Compound, Case, Theory, Remark, Mean energy of the second-lowest majority-spin Mo d level in the conduction band (above the valence band edge) [eV], Bottom of the second-lowest majority-spin Mo d level in the conduction band (above the valence band edge) [eV], Top of the second-lowest majority-spin Mo d level in the conduction band (above the valence band edge) [eV], Filling of the second-lowest majority-spin Mo d level in the conduction band [%], Share on Mo of the second-lowest majority-spin Mo d level in the conduction band [%]
"Mo-doped ZnO (P63mc, 6.25% of Zn sites substituted, 2.6×10²¹ cm⁻³)", "periodic charge-neutral doping, pristine r2SCAN lattice constants, SOC not included", HSE06 on r2SCAN geometries, not checked against measurements; its carriers are neither clearly free nor bound, 4.15, 4.12, 4.16, 1, 67